First-principles data

- monoclinic HfO2 in P2_1/c, tin substitutional on hafnium, net charge -2 e: r2SCAN Sn off-site displacement Δr 0.13 Å
- hafnium antimonide (HfSb) in P2_13, r2SCAN-optimized geometry: LAK + Boltzmann transport with a constant mean free path (remark: the same calculation in r2SCAN missed its lab check; the mean Hall coefficient's sign depends on the scattering that is assumed) 295 K ordinary Hall coeff. (low field, − for electrons, + for holes) 0.987 ×10⁻¹⁰ m³/C
- dissociation of MoF4Cl into MoF3Cl and F in the gas phase: B2GP-PLYP-D3(BJ)//ωB97X-D3(BJ) (remark: not checked against measurements) bond dissociation energy at 0 K 3.89 eV
- methylated amorphous SiO2 with 2.8 × 10¹⁴ Si-CH3/cm² and 1.4 × 10¹⁴ OH/cm² (SiOCH model), reaction OH* + Si(OH)(OtBu)3 → C12H27O4Si* + H2O (Si(OH)(OtBu)3 = tris(tert-butoxy)(hydroxy)silane), 1.45 nm² supercell, gas pressure 10 Pa: transition-state theory on optB88-vdW//r²SCAN+rVV10 (remark: r2SCAN+rVV10 missed its lab check on sticking probabilities; one patch of a glass that a learned potential made; the slab may have a lower form; with estimated vibrations) lg(r_net / s⁻¹) per site, competing pathways excluded, T = 150 °C -5.9, lg(r_net / s⁻¹) per site, competing pathways excluded, T = 250 °C -5.5, lg(r_net / s⁻¹) per site, competing pathways excluded, T = 350 °C -5.3, lg(r_net / s⁻¹) per site, competing pathways excluded, T = 450 °C -5.1
- HfSiO4 glass, reaction Si-O + H2 → Si-H + H-O of one molecule with one Si-O bond, at one 1.62 Å bond picked for a low transition state, with the attacked Si bonded to 4 O, and the leaving O to 1 Si and 2 Hf at angles of 98° and 155° to the bond, with the molecule beside it, before it reacts: r²SCAN+rVV10 (remark: a learned potential made the glass) partial charge of the attacked silicon from Bader analysis 3.22 e, Bader charge on the leaving O atom -1.50 e, q_Bader(attacking H of the molecule) -0.06 e, net Bader charge on the transferring H 0.05 e
- electron-impact fragmentation of GeH(CF3) gas into the positive ion GeH⁺ and the negative ion CF3⁻: PBE0-D3(BJ)//ωB97X-D3(BJ) (remark: not checked against measurements) thermochemical reaction threshold ΔE(0 K) 8.90 eV
- Sn on B's site beside an adatom of H in free-standing monolayer h-BN: dielectric-dependent range-separated hybrid r²SCAN (remark: the conduction band edge is a weakly bound state; such values missed their lab check) (0/+) CTL below the CBM 7.10 eV, (−/0) CTL below the CBM 1.62 eV
- the gas-phase dissociation GaH3(PMe3)⁺ (in loosely held pieces) → GaH3⁺ (as loosely held pieces) + PMe3: ωB97M-V//ωB97X-D3(BJ) (remark: not checked against measurements) 0 K dissociation energy 3.66 eV
- amorphous In-Ga-Zn-O (In:Ga:Zn = 4:2:3), O atom (bonded to 1 In, 2 Ga and 1 Zn; 2.77 Å from the defect) at interstitial H (charge +1; as a hydroxyl; nearest metals In at 2.7 Å, Ga at 2.7 Å, In at 2.8 Å, In at 2.8 Å and Ga at 3.2 Å): r2SCAN (remark: not checked against measurements; a learned potential made the glass; without the cell's charged background, about 0.2 eV higher per unit of positive charge; with the core hole its sign may differ) initial-state contribution to the O 1s binding energy shift from the average over O atoms in the defect-free film 0.42 eV, initial-state chemical shift of the O 1s XPS binding energy from the same atom's defect-free value 0.14 eV
- amorphous indium zinc oxide with an atomic In:Zn ratio of 1:1, O atom (bonded to 3 In and 1 Zn; 3.94 Å from the defect) at interstitial H (charge -1; as a hydroxyl; nearest metals Zn at 2.4 Å, Zn at 2.5 Å, In at 2.5 Å, In at 2.6 Å and In at 2.7 Å): HSE06 on r²SCAN geometries (remark: such values missed their lab check; a learned potential made the glass; it may ionize in a larger cell; metals trap two of the electrons, and in HSE06 such forms are almost never as stable as charge +1; includes a lasting rearrangement of the glass) ¹⁷O quadrupolar coupling constant C_Q 2.83 MHz
- monoclinic P21/c Hf0.5Zr0.5O2 doped with 6.25% Ti on the cation sites, σ = 0, single SQS configuration, Hf15Zr15Ti2O64: r²SCAN+rVV10 (remark: not checked against measurements) mean optical dielectric constant 4.85
- Hf/1T-HfS2 monolayer with one upper-face S monovacancy (one Hf atom, no substrate): RPBE on r²SCAN+rVV10 geometries (remark: not checked against measurements) through-layer migration barrier for an atom landing on the upper face, relative to its landing site 2.20 eV, permeation barrier through the sheet from the lower side, relative to the adsorption site where the atom lands 2.45 eV
- W(110) at a terrace loading of 0.9 I/nm², etch step *WI3 + *I → WI4(g) (the W is an adatom, and takes I from the terrace), surface unit cell of 1.13 nm²: RPBE//r²SCAN+rVV10 (remark: not checked against measurements; the initial surface has a lower form; the open-shell product is less sure) ΔEr for forming the separated products 5.30 eV
- loss of one H atom from adsorbed CH2NC(CH3)NC to the Rh(111) surface, leaving CHNC(CH3)NC* and H*: harmonic transition-state theory on optB88-vdW//rev-vdW-DF2 (remark: the same calculation in rev-vdW-DF2 missed its lab check on barriers) lg(k_fwd/s⁻¹) at 200 °C 9.3, lg(k_fwd/s⁻¹) at 300 °C 9.9, lg(k_fwd/s⁻¹) at 400 °C 10.4, log10 kb (s⁻¹ per site, unit coverages) at 300 °C 7.1
- side-chain bond scission in cyclo[C(C(C)(CH2))CHCHC(CH2)CHCH]* to form cyclo[C(C(C)(CH))CHCHC(CH2)CHCH]* and H* on Ru(0001): RPBE//rev-vdW-DF2 (remark: not checked against measurements) ΔEr (each adsorbed species calculated separately) 0.30 eV
- O2 as a molecular interstitial in an amorphous oxide with cation composition In:Zn = 1:3, mean over sites next to voids: HISS (remark: a learned potential made the glass; not checked against measurements, and a related check on crystals missed) (2−/0) CTL below the CBM 1.01 eV, (−/0) CTL below the CBM 1.24 eV, (2−/−) CTL below the CBM 0.76 eV
- the reaction RuO4* → RuO3* + O* on Al-terminated RuAl(100) precovered with 16.7 O per nm², 1.07 nm² cell: r²SCAN+rVV10//rev-vdW-DF2 (remark: the same calculation in rev-vdW-DF2 missed its lab check on clean surfaces' barriers; the surface itself rearranges; the layer rearranges into a lower form than its reference; an adsorbed state may be short-lived; the layer has a lower arrangement that the search missed; may include the slab's own magnetism; a reactant or product has no intact minimum) reverse activation barrier from the separately adsorbed products 2.83 eV
- 2×1-reconstructed Ge(100) with both atoms of each dimer terminated by one H apiece, (dimethylamino)trimethylsilane adsorbed, 1.28 nm² supercell, gas pressure 10 Pa: transition-state theory on r²SCAN+rVV10 (remark: not checked against measurements) common logarithm of the fraction of sites occupied by the intact molecule at equilibrium at 250 °C, disregarding reactions -9.1
- cyclo[CH2CH2CH2CH2CH]* on Al-terminated θ-CuAl2(001): rev-vdW-DF2 minimum adsorbate–surface C–Al distance 2.02 Å, longest C-C bond length in the adsorbate 1.56 Å
- the gas-phase dissociative electron attachment e⁻ + ZrF4(NMe3) → ZrF3(NMe3)⁻ + F: B2GP-PLYP-D3(BJ)//ωB97X-D3(BJ) (remark: not checked against measurements) thermochemical reaction threshold ΔE(0 K) 6.48 eV
- bare Ir(111), O atom (bonded to N) of intact adsorbed NO, coverage 0.98 per nm²: PBEsol ΔSCF on r²SCAN+rVV10 geometries O 1s core-level binding energy (CLBE, Fermi-level reference, aligned to one measured peak) 530.65 eV
- interstitial Al in amorphous ZnSnO3, charge state +3, averaged over cells: r2SCAN (remark: not checked against measurements; a learned potential made the glass) migration barrier over 10 Å from the lowest-energy site 2.58 eV
- β-Si3N4, defect pair of a carbon substitutional on nitrogen and a phosphorus substitutional on silicon, charge -1, spin 1/2, on the N site with 3 Si at a mean 1.74 Å, about Cs symmetry, nucleus: Si with 4 N at 1.71 to 1.75 Å, 2.91 Å from the atom with the most spin, mean of 2 alike: HSE06 (remark: this charge is never the stable one; the isotropic part lacks core polarization) weakest principal silicon-29 hyperfine coupling -11.4 MHz, ²⁹Si A-tensor principal component of second-largest magnitude -12.1 MHz, ²⁹Si A-tensor eigenvalue of greatest magnitude -13.1 MHz
- W_4 cluster on the clean MgO(100) surface, adsorption only, no surface reaction: rev-vdW-DF2 (remark: the same calculation in r2SCAN+rVV10 missed its lab check; the flat form isn't level) energy of the heaped or upright form less the flat-lying form 0.21 eV
- indium gallium zinc oxide (InGaZnO4) in P2/m, defect pair of a lithium substitutional on zinc and a silicon substitutional on gallium, Ga and Zn ordered in rows, charge 0, C1 symmetry, local vibrational mode: the highest of 4: PBEsol at r²SCAN's lattice (remark: its lab check passed, but had no case like this) harmonic frequency ω 870 cm-1
- rock-salt TaN(111)–fcc Ir(111) boundary where TaN ends in a plane of N atoms, sequence from the lowest layer up, 3:4 near-coincidence of surface cells, strains within 0.5%, 30° rotation between one crystal's close-packed rows and the next's: r2SCAN (remark: this method missed its lab check; an idealized interface) adhesion energy of iridium on TaN 1.16 J/m^2
- the gas-phase ion-pair formation e⁻ + SnF3I → SnF3⁻ + I⁺ + e⁻: B2GP-PLYP-D3(BJ)//ωB97X-D3(BJ) (remark: not checked against measurements) thermochemical reaction threshold ΔE(0 K) 8.60 eV
- the reaction CNH* → CN* + H* on Al-terminated Al3Ta(110): RPBE//rev-vdW-DF2 (remark: not checked against measurements) ΔEr (each adsorbed species calculated separately) 0.01 eV
- Mg-Zr co-doped wurtzite AlN with 8.33% Mg and 8.33% Zr on the cation sites, (0001) layer biaxially strained by -3%, one Al40Mg4Zr4N48 quasirandom cell, no configurational averaging: r²SCAN+rVV10 (remark: this method missed its lab check) k_t² 4.6 %
- hydroxyl-terminated α-Al2O3(0001) at a bridging OH coverage of 15.3 nm⁻², C atom (bonded to 3 H and C; one of 8 alike) of intact adsorbed Ti(OiPr)4, surface coverage 0.73 nm⁻²: r²SCAN on r²SCAN+rVV10 geometries initial-state Bader charge of C (no core hole) 0.03 e, C Bader charge (core-hole state, incl. hole charge) -1.09 e, core-hole-induced increase in the adsorbate's Bader electron count (overestimates CT) 0.08, range of initial-state C 1s core-level shifts among like atoms (max − min) 0.53 eV
- gas-phase dissociation Sr(allyl)2 → Sr(allyl) + allyl: ωB97M-V//ωB97X-D3(BJ) (remark: not checked against measurements) bond dissociation energy at 0 K 2.50 eV
- addition reaction MoOF4 + SiH4 → MoH(SiH3O)F4 in the gas phase: transition-state theory with Eckart tunneling on ωB97M-V//ωB97X-D3(BJ) (remark: not checked against measurements; may be far slower at low pressure) log10 of the per-collision reaction probability at 100 °C in the high-pressure limit -23.4, log10 of the per-collision reaction probability at 200 °C in the high-pressure limit -19.2, log10 of the per-collision reaction probability at 300 °C in the high-pressure limit -16.4, log10 of the per-collision reaction probability at 400 °C in the high-pressure limit -14.5